crystal	case	functional	remark	result
gas-phase reaction Cu(hfac)(PF3) → Cu(hfac) + PF3	hfac: hexafluoroacetylacetonato	a collision-limit estimate on ωB97M(2)//PBE0-D3(BJ)	not checked against measurements	upper-bound log10 k(p→∞) at 200 °C, with k in s⁻¹ 1.1
gas-phase reaction Zr(iBu)(OMe)3 → Zr(OMe)3 + iBu	-	a collision-limit estimate on PBE0-D3(BJ)	not checked against measurements	upper-bound log10 k(p→∞) at 400 °C, with k in s⁻¹ -1.0
gas-phase reaction ZrCpCl3 → ZrCl3 + Cp	-	a collision-limit estimate on PBE0-D3(BJ)	not checked against measurements	upper-bound log10 k(p→∞) at 200 °C, with k in s⁻¹ -25.4; upper-bound log10 k(p→∞) at 300 °C, with k in s⁻¹ -17.6; upper-bound log10 k(p→∞) at 400 °C, with k in s⁻¹ -12.1